Computed values

WSBr4 [P-1] by PBE → formation energy -0.51 eV/atom
LiFeO2 [#60] by r2SCAN+U → largest atomic moment 3.93 μB, magnetisation 0.00 T, lead of parallel spins over the best other order -220 meV per magnetic atom [measured: LiFeO2 (tetragonal, I41/amd): ordered moment 4.5 μB (for Fe, 77 K)]
Sr2AlUO6 [#225] by r2SCAN+U (remark: the magnetic order is undecided) → magnetic moment 0.00 μB/atom
Na2H(BH4) [Pmc21] by LDA → formation energy -0.34 eV/atom
Ti3AlO [#221] by r²SCAN → formation energy -1.30 eV/atom
LiCa3OsO6 [R-3c] by r²SCAN → magnetic moment 0.00 μB/atom
SrCrHO2 [#123] by r²SCAN → shear modulus 104 GPa, Young's modulus 251 GPa
Sr7V2H2O9 [#71] by r²SCAN → formation energy -2.63 eV/atom
Cs2ZnMn2S4 [#134] by r2SCAN+rVV10 → largest atomic moment 4.10 μB, magnetisation 0.00 T, lead of parallel spins over the best other order -127 meV per magnetic atom
TlAuS2 [#100] by r2SCAN+rVV10 → formation energy -0.23 eV/atom
Li2MnSiO4 [I-42m] by r²SCAN → shear modulus 50 GPa, Young's modulus 129 GPa
HfHO [#129] by r²SCAN → formation energy -1.80 eV/atom